r²SCAN+rVV10 run on amorphous Si₃N₄ surface with 4.3 NH₂ nm⁻² and 4.3 NH nm⁻², reaction NH2* + OctPO3H2 → C8H18O3P* + NH3 (OctPO3H2 = octylphosphonic acid), A = 2.33 nm² per cell (remark: one patch of a glass that a learned potential made; the slab has a lower form) finished: dTS(H–N) of the bond formed in the reaction = 1.02 Å, dTS(Si–O) of the bond formed in the reaction = 2.40 Å, dTS(O–H) of the bond cleaved in the reaction = 1.95 Å, dTS(Si–N) of the bond cleaved in the reaction = 1.84 Å, lower bound on the imaginary frequency of the transition state = 98 cm-1
r²SCAN+rVV10 run on α-cristobalite SiO₂(101) terminated by 4.9 non-geminal single silanol groups per nm², reaction O-H* + Hf(NEtMe)4 → O-Hf(NEtMe)3* + HNEtMe (first ligand exchange), A = 1.63 nm² per surface cell finished: d(H–N) at the TS (bond formed) = 1.48 Å, d(Hf–O) at the TS (bond formed) = 2.87 Å, TS bond length of the O–H bond that is cleaved = 1.08 Å, TS bond length of the Hf–N bond that is cleaved = 2.12 Å, lower bound on the imaginary frequency of the transition state = 47 cm-1